MnSnTe₄Tl₂ [I4̄2m, #121], (100) face, film thickness 12.6 Å | GGA-PBEsol (remark: not the ground state) | ionization energy: 4.98 eV